| Formula | Space group | Case | Theory | Remark | Result |
|---|---|---|---|---|---|
| Zr2RuPt3Si4 | P-4m2 | - | r2SCAN+rVV10 | doubtful: it includes the strain energy of another functional's geometry | ΔHf -0.99 eV atom⁻¹ |
| monoclinic AgCNS | - | -1% (100) biaxial strain | r²SCAN | - | maximum distance from Ag to its first-shell neighbors 2.126 Å; strain component in the direction normal to (100) 1.628 % |